Calculated properties

Ag4SrPbO4 in C2
functional: OFR2
remark: doubtful: the cell and its end members may not have kept one structure
energy of mixing from Ag2PbO2 and Ag2SrO2 in the C2/c structure: 3.148 meV/atom